{"compound": "VCo₆Sn₂Ge₄", "space_group": "P6/mmm, hexagonal", "method": "PBE", "volume [Å³ per atom]": 14}